DFT results

Formula, Space group, Case, Functional, Third-order force as a percentage of the second-order force for classical thermal displacements, Four-phonon share of heat-carrying phonon scattering in per cent, Coherences' conductivity κ_C as a percentage of total lattice thermal conductivity
La4O4S3, Amm2, absolute temperature 600 K, r²SCAN, 23, 9, 10
NiMnS4, C2/m, absolute temperature 300 K, r2SCAN+rVV10, 17, 6, 0.00
TbAgTe2, P-421m, absolute temperature 300 K, r2SCAN+rVV10, 23, 12, 13
La2Pd2O7, Fd-3m, absolute temperature 300 K, r²SCAN, 14, 13, 6
D1a WNi4, -, absolute temperature 300 K, r²SCAN, 14, 5, 1
Li2SrSnS4, I-42m, absolute temperature 600 K, r²SCAN, 27, 17, 18
Ba3CaSe4, Cmmm, absolute temperature 600 K, r2SCAN+rVV10, 27, 17, 11
GaGeMoO6, P42nm, absolute temperature 600 K, r2SCAN+U, 17, 6, 14
KCu2VS4, Ama2, absolute temperature 300 K, r²SCAN, 19, 33, 31
behierite (TaBO4), -, absolute temperature 600 K, r²SCAN, 14, 5, 4
Sr3SeS2, P-3m1, absolute temperature 600 K, r2SCAN+rVV10, 26, 15, 4
Ge3N4, P31c, absolute temperature 600 K, r²SCAN, 18, 7, 3
NiIrF6, R-3, at 300 K, r2SCAN+U, 18, 8, 3
VSb3Se8, R-3m, at 600 K, r2SCAN+rVV10, 25, 10, 5
MgCdGe2P4, I-4, absolute temperature 300 K, r²SCAN, 17, 9, 1
ZnTa2O6, Imm2, at 300 K, r²SCAN, 14, 10, 11
CoPS, Pbca, absolute temperature 600 K, r²SCAN, 16, 7, 2
ε1-Cu3Ge, Pmmn, absolute temperature 300 K, r²SCAN, 24, 14, 12
Ni3PtO2(BO3)2, C2/m, absolute temperature 300 K, r2SCAN+U, 13, 4, 1
MnIn2Cr2S6, C2/m, at 300 K, r²SCAN, 22, 7, 11
La2MoO6, I41/acd, absolute temperature 600 K, r²SCAN, 20, 12, 33
SrY2O4, Cmcm, at 600 K, r²SCAN, 21, 16, 13
Al4B6O15, R3, absolute temperature 300 K, r²SCAN, 11, 6, 3
PdGaCrO6, P42nm, at 300 K, r²SCAN, 13, 4, 3
BaCa2Sb2, P-3m1, absolute temperature 300 K, r2SCAN+rVV10, 20, 10, 1
Ca4MgSi2N6, Fddd, absolute temperature 300 K, r²SCAN, 14, 16, 19
WSe2, P63mc, absolute temperature 300 K, r2SCAN+rVV10, 12, 2, 0.00
BaLa2Cr2O7, I4/mmm, absolute temperature 300 K, r2SCAN+U, 13, 9, 6
YTiO3, Cc, absolute temperature 600 K, r2SCAN+U, 22, 8, 30
ZnBeSe2, I-42d, absolute temperature 300 K, r²SCAN, 18, 8, 1
RbNaTiO3, C2/c, at 600 K, r²SCAN, 24, 26, 19
AgAlTeSe, Cc, at 300 K, r2SCAN+rVV10, 21, 25, 10